At the LAK level, Be2KBO3F2 [R32] (at 5 GPa) shows a theoretical Eg of 8.2 eV.
At the PBE+D3(BJ) level, W3MoTeSe7 [Pm] (+3% biaxial strain in the (001) plane, other dimensions held) shows a theoretical Eg of 0.0 eV.